Simulation summary

With r²SCAN, we obtain for PaNi₃ in R-3m an average energy of a set of vacancies of 1.18 eV.